Simulation summary

- electron-attachment-induced SiH3 loss from gas-phase Sc(SiH3)Cl2 giving ScCl2⁻: PBE0-D3(BJ)//ωB97X-D3(BJ) (remark: not checked against measurements) thermochemical threshold Eth(0 K) 0.93 eV
- reaction Sb(CF3)Cl2(g) + e⁻ → Sb(CF3)Cl⁺(g) + Cl(g) + 2e⁻: PBE0-D3(BJ)//ωB97X-D3(BJ) (remark: not checked against measurements) thermochemical threshold Eth(0 K) 12.06 eV